Computed values

DFT (PBE) run on (11-20)-oriented SiPb surface in No. 186, 4.4 Å thick film finished: average nearest-neighbor distance ⟨dNN⟩ = 2.672 Å, slab thickness between the outermost nuclei = 2.793 Å, shortest interatomic distance = 2.672 Å
r²SCAN+D3(BJ) run on Nb2S5 in No. 59, isolated sheet, layer count 2 finished: average nearest-neighbor distance ⟨dNN⟩ = 2.257 Å, out-of-plane distance between the outermost atoms = 11.43 Å, mean layer spacing = 5.949 Å